DFT results

Task: estimate the harmonic transition-state theory on RPBE//rev-vdW-DF2 result for the reaction Ru(chd)(CO)3* → Ru(cyclo[CH2CHCHCHCHCH])(CO)3* + H* on Ru(0001) precovered with 1.3 chd per nm² (1.59 nm² cell, chd: 1,3-cyclohexadiene) (remark: the search may have missed a lower arrangement of the layer; may be too fast, as any rise to the separated fragments isn't counted).
Answer: log10(kf/s⁻¹) at 200 °C 6.6, log10(kf/s⁻¹) at 300 °C 8.0, log10(kf/s⁻¹) at 400 °C 9.0 and base-10 logarithm of the reaction probability per incident gas molecule at 300 °C, if not blocked by the layer -5.5

Task: estimate the harmonic transition-state theory on rev-vdW-DF2 result for CH3N(C)CH2* → CH3NC* + CH2* on Mo(110) (remark: this method missed its lab check on barriers).
Answer: log10(kf/s⁻¹) at 200 °C 8.1, log10(kf/s⁻¹) at 300 °C 9.1, log10(kf/s⁻¹) at 400 °C 9.8 and log10 of the site-normalized backward rate constant in s⁻¹ at unit coverages, 300 °C -1.4